## amorphous Ga-Zn oxide (Ga:Zn = 1:1), Ga atom (bonded to 4 O at 1.82 to 1.89 Å) (the higher in coupling of 2 such), defect-free, quenched sample 6
r²SCAN results
remark: such values missed their lab check; a learned potential made the glass
quadrupole coupling C_Q of ⁷¹Ga: 15.6 MHz
field-gradient asymmetry η: 0.25

## amorphous Ga2O3, Ga atom (bonded to 6 O; 3.47 Å from the defect) at an O vacancy holding one H (charge +1; as H on metal; the missing O was bonded to 3 Ga; nearest metals Ga at 1.6 Å, Ga at 2.8 Å, Ga at 3.0 Å, Ga at 3.1 Å and Ga at 3.3 Å)
LAK on r2SCAN geometries results
remark: such values missed their lab check; a learned potential made the glass
quadrupole coupling C_Q of ⁷¹Ga: 23.3 MHz

## amorphous InGaO_x (In/Ga = 1/2), Ga atom (bonded to 4 O; 3.86 Å from the defect) at an O vacancy holding one H (charge +1; as H on metal; the missing O was bonded to 1 In and 2 Ga; nearest metals Ga at 1.8 Å, Ga at 1.9 Å, In at 2.1 Å, Ga at 3.0 Å and Ga at 3.3 Å)
r²SCAN results
remark: such values missed their lab check; a learned potential made the glass
quadrupole coupling C_Q of ⁷¹Ga: -20.6 MHz
field-gradient asymmetry η: 0.59

## amorphous GaZnO_x (Ga/Zn = 2/1), Ga atom (bonded to 4 O; 3.69 Å from the defect) at interstitial H (charge -1; as H on metal; nearest metals Ga at 1.6 Å, Zn at 1.8 Å, Ga at 2.9 Å, Ga at 3.2 Å and Zn at 3.2 Å)
LAK on r2SCAN geometries results
remark: such values missed their lab check; a learned potential made the glass; usually not the lowest form at this charge
quadrupole coupling C_Q of ⁷¹Ga: 15.4 MHz